DFT results

Formula & Symmetry & System & Method & Remark & Result \\
\hline
SnNi2Zr & P6_3/mmc & - & WC & - & density of states N(E) averaged over approximately E_F ± 0.2 eV 0.687 states/eV per atom \\
Mg2BaS3 & Immm & neutral magnesium vacancy, 30 atoms/cell & LDA & - & M_tot per cell 0.002 Bohr magnetons; largest atomic spin magnetic moment 0.000 Bohr magnetons \\
AuTe2Br & P1 & - & rVV10 & - & G_Hill 8.72 GPa; Young's modulus (Voigt–Reuss–Hill average) 24.14 GPa; ν_H 0.384 \\
NaAgC2 & P4/mmm & neutral Ag interstitial, 32-atom cell & PBEsol & doubtful & M_tot per cell 0.397 Bohr magnetons; largest atomic spin magnetic moment 0.024 Bohr magnetons \\